Simulation summary

When Pb2Fe(CN)6 (P-3) is calculated with r2SCAN+rVV10, the calculated band gap is 3.72 eV.

When CsMoP2Se7 (#5) is calculated with r²SCAN, the density is 4.09 g/cm³, the energy above competing phases is 72 meV/atom and the cohesive energy is 3.26 eV/atom.

When CoZrI4Br2 (#12) is calculated with r2SCAN+U, the density is 4.16 g/cm³ and the energy above competing phases is 36 meV/atom.

We ran r²SCAN on SrPt5Te (P4/mmm) and found that its density is 14.85 g/cm³, its energy above competing phases is 444 meV/atom, its cohesive energy is 4.81 eV/atom and its states at Fermi level is 0.42 per eV per atom.

We ran r²SCAN on Ni2Sc3B2N3 (I4/mmm) and found that its density is 5.07 g/cm³, its energy above competing phases is 27 meV/atom, its cohesive energy is 6.22 eV/atom and its states at Fermi level is 0.31 per eV per atom.

We ran r2SCAN+rVV10 on Li2GdGaSe4 (#121) and found that its largest atomic moment is 7.02 μB, its magnetisation is 0.00 T and its lead of parallel spins over the best other order is -4 meV per magnetic atom.

When Tl3FeCl5 (#63) is calculated with r2SCAN+U+rVV10, the net magnetic moment is 0.00 μB per atom.

We ran r2SCAN+U on CdCoO3 (P-1) and found that its volume is 10.9 Å³ per atom.

When Ba4TlN2 (#166) is calculated with rev-vdW-DF2, the volume is 32.4 Å³ per atom.

We ran GGA-PBE on LiPtSi (#129) and found that its volume is 17.3 Å³ per atom.

When Rb2SbBrCl4 (#8) is calculated with G0W0 from r2SCAN, before the exciton, the calculated band gap by G0W0, before the exciton is 5.29 eV.

When elpasolite-type K2NaGaF6 (Fm-3m) is calculated with r2SCAN+rVV10, the net magnetic moment is 0.00 μB per atom.

We ran r2SCAN+rVV10 on matlockite-type EuIF (remark: the magnetic order is undecided) and found that its largest atomic moment is 6.77 μB, its magnetisation is 1.06 T and its lead of parallel spins over the best other order is 0.0 meV per magnetic atom.

We ran GGA-PBE on LiV2F6 (P42/mnm) and found that its shear modulus is 37 GPa and its Young's modulus is 95 GPa.

We ran r²SCAN on NiPtO3 (#148) and found that its volume is 10.5 Å³ per atom.

When Na2AuGe (P63/mmc) is calculated with r²SCAN, the net magnetic moment is 0.00 μB per atom.